First-principles data

GGA-PBE predicts that an atomically thin sheet of Ge4 S1 Se1 Te2 (+3.2% equibiaxial in-plane strain) has an electron affinity χ of 3.85 eV.